Relaxed structures from a DFT study of pyridine adsorbed on β-Si3N4(0001) with 6.0 Cl and 6.0 NH per nm²

They can include metastable forms and reference structures, such as a clean host or a free molecule. Learned potentials proposed many of the starting structures, and made any amorphous part.

A slab (C5Cl9H32N61Si45), relaxed in r2SCAN+rVV10 with the first 60 atoms held:
152
Lattice="13.1581 0 0 -6.5791 11.3953 0 0 0 30" pbc="T T F"
H 10.907 0.976 5
H 6.859 1.361 5
H 1.971 1.461 5
H 4.328 4.775 5
H 0.28 5.159 5
H 8.55 5.26 5
H -2.251 8.573 5
H 6.859 8.957 5
H 1.971 9.058 5
H 4.546 1.866 5.36
H -0.657 2.727 5.36
H 9.268 3.005 5.359
H -2.033 5.664 5.36
H 5.922 6.525 5.36
H 2.689 6.803 5.359
H 4.546 9.463 5.36
H -0.657 10.323 5.36
H -3.89 10.602 5.359
N 8.772 0 6.197
Si 10.487 0.212 6.197
Si 7.731 1.379 6.197
Si 1.52 2.207 6.197
N -0.203 2.392 6.197
N 4.609 2.426 6.197
N 8.752 2.779 6.197
N 2.193 3.798 6.197
Si 3.908 4.011 6.197
Si 1.152 5.177 6.197
Si 8.099 6.006 6.197
N -1.97 6.225 6.197
N 6.376 6.191 6.197
N 2.173 6.577 6.197
N -4.386 7.597 6.197
Si -2.672 7.809 6.197
Si 7.731 8.975 6.197
Si 1.52 9.804 6.197
N -0.203 9.989 6.197
N 4.609 10.023 6.197
N -4.406 10.375 6.197
N 4.386 0 7.649
N 10.985 1.02 7.649
N 1.97 1.372 7.649
N 6.782 1.406 7.649
Si 5.059 1.591 7.649
Si -1.152 2.42 7.649
Si 9.251 3.586 7.649
N -2.193 3.799 7.649
N 4.406 4.818 7.649
N 0.203 5.205 7.649
N 8.549 5.171 7.649
Si -1.52 5.389 7.649
Si 5.427 6.218 7.649
Si 2.672 7.384 7.649
N 4.386 7.597 7.649
N -2.173 8.617 7.649
N 1.97 8.969 7.649
N 6.782 9.003 7.649
Si 5.059 9.188 7.649
Si -1.152 10.017 7.649
Si -3.908 11.183 7.649
N 8.772 0 9.105
Si 10.488 0.205 9.098
Si 7.735 1.384 9.098
Si 1.512 2.209 9.098
N -0.214 2.389 9.096
N 4.618 2.418 9.098
N 8.754 2.79 9.097
N 2.193 3.799 9.104
Si 3.91 4.003 9.099
Si 1.157 5.183 9.098
Si 8.091 6.008 9.098
N -1.962 6.217 9.097
N 6.364 6.188 9.098
N 2.176 6.588 9.098
N -4.386 7.597 9.105
Si -2.669 7.803 9.099
Si 7.736 8.981 9.099
Si 1.512 9.806 9.098
N -0.215 9.986 9.098
N 4.618 10.015 9.098
N -4.404 10.387 9.098
N 1.981 1.384 10.549
N 0.206 5.189 10.549
N 4.386 0 10.646
N 10.969 1.024 10.55
N 6.786 1.391 10.551
Si 5.07 1.587 10.558
Si -1.162 2.414 10.554
Si 9.248 3.597 10.556
N 10.963 3.798 10.642
N 4.391 4.822 10.552
N 8.56 5.182 10.551
Si -1.511 5.384 10.555
Si 5.419 6.211 10.558
Si 2.67 7.396 10.558
N 4.387 7.597 10.649
N -2.188 8.62 10.552
N 1.983 8.981 10.552
N 6.788 8.988 10.553
Si 5.071 9.185 10.558
Si -1.16 10.009 10.559
Si -3.909 11.195 10.558
N -0.145 2.398 11.918
N 4.576 2.477 11.924
N 8.723 2.725 11.921
N 6.437 6.191 11.924
N -2.005 6.272 11.919
N 2.142 6.524 11.922
N -0.142 9.994 11.924
N 4.581 10.077 11.924
N -4.432 10.323 11.925
Si 10.466 0.22 11.992
Si 7.736 1.356 11.992
Si 1.533 2.224 11.99
Si 3.885 4.015 11.993
Si 1.156 5.155 11.991
Si 8.116 6.022 11.992
Si -2.689 7.814 11.996
Si 7.741 8.955 11.993
Si 1.536 9.821 11.994
N 8.774 0.001 12.061
N 2.192 3.8 12.057
N -4.385 7.597 12.062
H 4.56 1.942 12.784
H -0.601 2.66 12.782
H 9.182 2.988 12.784
H -1.998 5.746 12.784
H 5.98 6.457 12.787
H 2.595 6.791 12.787
H 4.568 9.545 12.785
H -0.599 10.256 12.79
H -3.962 10.578 12.786
Cl 10.97 1.099 13.797
Cl 6.723 1.348 13.793
Cl 2.031 1.352 13.788
Cl 4.387 4.892 13.801
Cl 8.624 5.147 13.799
Cl 0.145 5.151 13.797
Cl -2.176 8.689 13.788
Cl 2.05 8.946 13.797
Cl 6.729 8.954 13.803
H -3.889 9.61 15.953
N -2.519 11.141 16.09
H 5.27 1.392 16.341
C -3.725 10.618 16.324
C 4.282 0.985 16.533
C -4.741 11.293 16.988
H -5.702 10.817 17.138
C 3.332 1.745 17.203
C 2.081 1.189 17.434
H 3.57 2.75 17.529
H 1.311 1.753 17.947

A slab (C5Cl9H32N61Si45), relaxed in r2SCAN+rVV10 with the first 60 atoms held:
152
Lattice="13.1581 0 0 -6.5791 11.3953 0 0 0 30" pbc="T T F"
H 10.907 0.976 5
H 6.859 1.361 5
H 1.971 1.461 5
H 4.328 4.775 5
H 0.28 5.159 5
H 8.55 5.26 5
H -2.251 8.573 5
H 6.859 8.957 5
H 1.971 9.058 5
H 4.546 1.866 5.36
H -0.657 2.727 5.36
H 9.268 3.005 5.359
H -2.033 5.664 5.36
H 5.922 6.525 5.36
H 2.689 6.803 5.359
H 4.546 9.463 5.36
H -0.657 10.323 5.36
H -3.89 10.602 5.359
N 8.772 0 6.197
Si 10.487 0.212 6.197
Si 7.731 1.379 6.197
Si 1.52 2.207 6.197
N -0.203 2.392 6.197
N 4.609 2.426 6.197
N 8.752 2.779 6.197
N 2.193 3.798 6.197
Si 3.908 4.011 6.197
Si 1.152 5.177 6.197
Si 8.099 6.006 6.197
N -1.97 6.225 6.197
N 6.376 6.191 6.197
N 2.173 6.577 6.197
N -4.386 7.597 6.197
Si -2.672 7.809 6.197
Si 7.731 8.975 6.197
Si 1.52 9.804 6.197
N -0.203 9.989 6.197
N 4.609 10.023 6.197
N -4.406 10.375 6.197
N 4.386 0 7.649
N 10.985 1.02 7.649
N 1.97 1.372 7.649
N 6.782 1.406 7.649
Si 5.059 1.591 7.649
Si -1.152 2.42 7.649
Si 9.251 3.586 7.649
N -2.193 3.799 7.649
N 4.406 4.818 7.649
N 0.203 5.205 7.649
N 8.549 5.171 7.649
Si -1.52 5.389 7.649
Si 5.427 6.218 7.649
Si 2.672 7.384 7.649
N 4.386 7.597 7.649
N -2.173 8.617 7.649
N 1.97 8.969 7.649
N 6.782 9.003 7.649
Si 5.059 9.188 7.649
Si -1.152 10.017 7.649
Si -3.908 11.183 7.649
N 8.772 0 9.105
Si 10.488 0.206 9.098
Si 7.736 1.384 9.098
Si 1.512 2.209 9.099
N -0.215 2.388 9.098
N 4.617 2.418 9.098
N 8.755 2.79 9.098
N 2.193 3.798 9.104
Si 3.909 4.003 9.098
Si 1.157 5.182 9.098
Si 8.092 6.007 9.099
N -1.961 6.217 9.098
N 6.365 6.187 9.097
N 2.176 6.588 9.096
N -4.386 7.597 9.105
Si -2.669 7.802 9.098
Si 7.736 8.98 9.098
Si 1.512 9.806 9.098
N -0.215 9.985 9.098
N 4.618 10.016 9.097
N -4.403 10.387 9.098
N 4.39 4.824 10.55
N 0.207 5.189 10.549
N 4.386 -0.001 10.649
N 10.969 1.024 10.55
N 1.981 1.383 10.552
N 6.787 1.389 10.552
Si 5.07 1.587 10.558
Si -1.161 2.413 10.558
Si 9.248 3.597 10.56
N -2.193 3.798 10.646
N 8.559 5.182 10.552
Si -1.509 5.385 10.558
Si 5.418 6.213 10.555
Si 2.671 7.396 10.555
N 4.386 7.598 10.643
N -2.189 8.619 10.553
N 1.981 8.98 10.55
N 6.787 8.987 10.551
Si 5.07 9.184 10.556
Si -1.161 10.008 10.558
Si -3.91 11.193 10.558
N -0.144 2.395 11.924
N 4.579 2.48 11.922
N 8.725 2.723 11.925
N 6.434 6.196 11.92
N -2.002 6.273 11.925
N 2.148 6.522 11.918
N -0.143 9.986 11.924
N 4.577 10.075 11.921
N -4.436 10.322 11.924
Si 10.464 0.218 11.992
Si 7.737 1.356 11.994
Si 1.535 2.224 11.993
Si 3.886 4.018 11.991
Si 1.159 5.156 11.99
Si 8.112 6.018 11.996
Si -2.694 7.811 11.993
Si 7.736 8.952 11.992
Si 1.536 9.818 11.992
N 2.194 3.798 12.057
N 8.771 7.596 12.063
N 2.192 11.393 12.06
H 4.583 1.954 12.787
H -0.599 2.675 12.785
H 9.181 2.987 12.79
H -2.017 5.738 12.785
H 5.975 6.454 12.784
H 2.603 6.787 12.782
H 4.575 9.546 12.784
H -0.597 10.262 12.785
H -3.978 10.584 12.787
Cl 10.963 1.1 13.791
Cl 6.722 1.347 13.797
Cl 2.042 1.352 13.801
Cl 4.388 4.895 13.797
Cl 8.616 5.137 13.789
Cl 0.155 5.159 13.788
Cl -2.19 8.687 13.803
Cl 2.046 8.942 13.797
Cl 6.724 8.95 13.798
H -2.836 6.085 15.982
N -2.246 4.116 16.095
H 11.684 2.221 16.324
C -2.061 5.415 16.342
C -1.303 3.275 16.525
C -0.952 5.922 17.008
C -0.155 3.681 17.193
H -0.855 6.988 17.17
C 0.025 5.035 17.438
H 0.58 2.949 17.507
H 0.911 5.391 17.951

A slab (C5Cl9H32N61Si45), relaxed in r2SCAN+rVV10 with the first 60 atoms held:
152
Lattice="13.1581 0 0 -6.5791 11.3953 0 0 0 30" pbc="T T F"
H 10.907 0.976 5
H 6.859 1.361 5
H 1.971 1.461 5
H 4.328 4.775 5
H 0.28 5.159 5
H 8.55 5.26 5
H -2.251 8.573 5
H 6.859 8.957 5
H 1.971 9.058 5
H 4.546 1.866 5.36
H -0.657 2.727 5.36
H 9.268 3.005 5.359
H -2.033 5.664 5.36
H 5.922 6.525 5.36
H 2.689 6.803 5.359
H 4.546 9.463 5.36
H -0.657 10.323 5.36
H -3.89 10.602 5.359
N 8.772 0 6.197
Si 10.487 0.212 6.197
Si 7.731 1.379 6.197
Si 1.52 2.207 6.197
N -0.203 2.392 6.197
N 4.609 2.426 6.197
N 8.752 2.779 6.197
N 2.193 3.798 6.197
Si 3.908 4.011 6.197
Si 1.152 5.177 6.197
Si 8.099 6.006 6.197
N -1.97 6.225 6.197
N 6.376 6.191 6.197
N 2.173 6.577 6.197
N -4.386 7.597 6.197
Si -2.672 7.809 6.197
Si 7.731 8.975 6.197
Si 1.52 9.804 6.197
N -0.203 9.989 6.197
N 4.609 10.023 6.197
N -4.406 10.375 6.197
N 4.386 0 7.649
N 10.985 1.02 7.649
N 1.97 1.372 7.649
N 6.782 1.406 7.649
Si 5.059 1.591 7.649
Si -1.152 2.42 7.649
Si 9.251 3.586 7.649
N -2.193 3.799 7.649
N 4.406 4.818 7.649
N 0.203 5.205 7.649
N 8.549 5.171 7.649
Si -1.52 5.389 7.649
Si 5.427 6.218 7.649
Si 2.672 7.384 7.649
N 4.386 7.597 7.649
N -2.173 8.617 7.649
N 1.97 8.969 7.649
N 6.782 9.003 7.649
Si 5.059 9.188 7.649
Si -1.152 10.017 7.649
Si -3.908 11.183 7.649
N 8.772 0 9.106
Si 10.488 0.205 9.098
Si 7.735 1.384 9.099
Si 1.513 2.209 9.098
N -0.214 2.388 9.097
N 4.618 2.419 9.098
N 8.754 2.789 9.097
N 2.193 3.799 9.104
Si 3.91 4.003 9.099
Si 1.157 5.182 9.098
Si 8.091 6.008 9.098
N -1.963 6.216 9.096
N 6.364 6.188 9.098
N 2.176 6.589 9.098
N -4.387 7.597 9.105
Si -2.67 7.802 9.098
Si 7.736 8.982 9.099
Si 1.512 9.806 9.098
N -0.215 9.986 9.098
N 4.618 10.015 9.098
N -4.404 10.387 9.099
N 0.206 5.189 10.549
N -2.189 8.621 10.549
N 4.386 0.001 10.646
N 10.969 1.023 10.551
N 1.981 1.384 10.55
N 6.786 1.391 10.552
Si 5.069 1.588 10.559
Si -1.16 2.412 10.556
Si 9.248 3.596 10.556
N 10.964 3.796 10.643
N 4.389 4.824 10.551
N 8.561 5.181 10.55
Si -1.511 5.382 10.553
Si 5.419 6.211 10.558
Si 2.669 7.397 10.558
N 4.386 7.598 10.649
N 1.981 8.982 10.553
N 6.787 8.989 10.554
Si 5.07 9.185 10.559
Si -1.162 10.01 10.557
Si -3.91 11.195 10.559
N -0.143 2.394 11.921
N 4.576 2.479 11.925
N 8.724 2.725 11.922
N 6.438 6.191 11.923
N -2.007 6.27 11.916
N 2.139 6.527 11.923
N -0.144 9.994 11.923
N 4.578 10.076 11.925
N -4.432 10.323 11.927
Si 10.464 0.219 11.993
Si 7.734 1.358 11.995
Si 1.536 2.224 11.993
Si 3.885 4.018 11.993
Si 1.155 5.156 11.991
Si 8.116 6.022 11.992
Si -2.691 7.812 11.99
Si 7.74 8.955 11.994
Si 1.533 9.822 11.993
N 8.772 0.001 12.063
N 2.191 3.802 12.057
N -4.386 7.597 12.06
H 4.564 1.948 12.787
H -0.6 2.66 12.784
H 9.181 2.99 12.785
H -2 5.746 12.782
H 5.979 6.449 12.787
H 2.602 6.784 12.785
H 4.572 9.546 12.787
H -0.603 10.264 12.785
H -3.966 10.582 12.788
Cl 10.968 1.098 13.799
Cl 2.061 1.361 13.789
Cl 6.719 1.357 13.794
Cl 4.383 4.902 13.797
Cl 8.625 5.149 13.799
Cl 0.142 5.152 13.796
Cl -2.174 8.673 13.786
Cl 2.038 8.948 13.803
Cl 6.729 8.952 13.804
H -4.515 11.065 16.051
N -2.458 11.148 16.101
H -0.409 11.029 16.258
C -3.618 10.549 16.381
C -1.343 10.53 16.497
C -3.718 9.333 17.045
H -4.69 8.893 17.23
C -1.336 9.314 17.169
C -2.55 8.701 17.447
H -0.397 8.857 17.457
H -2.585 7.749 17.962

A slab (C5Cl9H32N61Si45), relaxed in r2SCAN+rVV10 with the first 60 atoms held:
152
Lattice="13.1581 0 0 -6.5791 11.3953 0 0 0 30" pbc="T T F"
H 10.907 0.976 5
H 6.859 1.361 5
H 1.971 1.461 5
H 4.328 4.775 5
H 0.28 5.159 5
H 8.55 5.26 5
H -2.251 8.573 5
H 6.859 8.957 5
H 1.971 9.058 5
H 4.546 1.866 5.36
H -0.657 2.727 5.36
H 9.268 3.005 5.359
H -2.033 5.664 5.36
H 5.922 6.525 5.36
H 2.689 6.803 5.359
H 4.546 9.463 5.36
H -0.657 10.323 5.36
H -3.89 10.602 5.359
N 8.772 0 6.197
Si 10.487 0.212 6.197
Si 7.731 1.379 6.197
Si 1.52 2.207 6.197
N -0.203 2.392 6.197
N 4.609 2.426 6.197
N 8.752 2.779 6.197
N 2.193 3.798 6.197
Si 3.908 4.011 6.197
Si 1.152 5.177 6.197
Si 8.099 6.006 6.197
N -1.97 6.225 6.197
N 6.376 6.191 6.197
N 2.173 6.577 6.197
N -4.386 7.597 6.197
Si -2.672 7.809 6.197
Si 7.731 8.975 6.197
Si 1.52 9.804 6.197
N -0.203 9.989 6.197
N 4.609 10.023 6.197
N -4.406 10.375 6.197
N 4.386 0 7.649
N 10.985 1.02 7.649
N 1.97 1.372 7.649
N 6.782 1.406 7.649
Si 5.059 1.591 7.649
Si -1.152 2.42 7.649
Si 9.251 3.586 7.649
N -2.193 3.799 7.649
N 4.406 4.818 7.649
N 0.203 5.205 7.649
N 8.549 5.171 7.649
Si -1.52 5.389 7.649
Si 5.427 6.218 7.649
Si 2.672 7.384 7.649
N 4.386 7.597 7.649
N -2.173 8.617 7.649
N 1.97 8.969 7.649
N 6.782 9.003 7.649
Si 5.059 9.188 7.649
Si -1.152 10.017 7.649
Si -3.908 11.183 7.649
N 8.772 0 9.105
Si 10.488 0.206 9.098
Si 7.736 1.385 9.099
Si 1.512 2.209 9.098
N -0.215 2.389 9.098
N 4.617 2.418 9.098
N 8.755 2.79 9.099
N 2.193 3.799 9.105
Si 3.909 4.003 9.098
Si 1.156 5.182 9.098
Si 8.092 6.007 9.099
N -1.961 6.217 9.098
N 6.365 6.187 9.097
N 2.175 6.588 9.097
N -4.386 7.597 9.105
Si -2.67 7.802 9.098
Si 7.736 8.981 9.098
Si 1.512 9.806 9.098
N -0.215 9.986 9.098
N 4.617 10.015 9.096
N -4.404 10.387 9.098
N 10.969 1.025 10.549
N 6.785 8.988 10.55
N 4.386 -0.001 10.649
N 1.982 1.385 10.552
N 6.786 1.389 10.552
Si 5.07 1.587 10.558
Si -1.162 2.414 10.557
Si 9.247 3.598 10.561
N -2.194 3.799 10.647
N 4.389 4.823 10.551
N 0.207 5.189 10.551
N 8.56 5.183 10.552
Si -1.511 5.386 10.557
Si 5.418 6.212 10.556
Si 2.669 7.396 10.555
N 4.385 7.596 10.643
N -2.189 8.621 10.552
N 1.981 8.98 10.55
Si 5.069 9.183 10.555
Si -1.16 10.009 10.558
Si -3.91 11.194 10.558
N -0.143 2.397 11.922
N 4.578 2.479 11.923
N 8.724 2.724 11.926
N 6.435 6.197 11.92
N -2.002 6.277 11.924
N 2.144 6.524 11.921
N -0.142 9.988 11.923
N 4.573 10.072 11.917
N -4.439 10.324 11.923
Si 10.466 0.218 11.991
Si 7.737 1.357 11.995
Si 1.535 2.224 11.993
Si 3.887 4.018 11.993
Si 1.158 5.156 11.99
Si 8.114 6.021 11.997
Si -2.695 7.816 11.992
Si 7.734 8.954 11.992
Si 1.537 9.82 11.992
N 8.772 -0.001 12.059
N 2.193 3.799 12.062
N -4.387 7.599 12.059
H 4.584 1.953 12.788
H -0.603 2.65 12.788
H 9.16 3.002 12.798
H -2.034 5.737 12.78
H 5.977 6.453 12.785
H 2.606 6.785 12.783
H 4.58 9.548 12.783
H -0.598 10.258 12.785
H -3.977 10.583 12.786
Cl 10.981 1.083 13.787
Cl 2.037 1.352 13.802
Cl 6.725 1.351 13.8
Cl 4.389 4.896 13.797
Cl 8.609 5.143 13.792
Cl 0.148 5.157 13.797
Cl -2.192 8.694 13.799
Cl 2.047 8.946 13.798
Cl 6.722 8.952 13.797
H -2.162 4.72 15.744
C 10.875 3.731 16.179
N 9.624 3.274 16.25
H -0.181 3.44 16.526
C -1.175 3.019 16.622
H 8.42 1.709 16.826
C 9.446 2.065 16.785
C 11.781 1.764 17.178
C 10.484 1.277 17.265
H -0.54 1.174 17.53
H 10.278 0.3 17.685
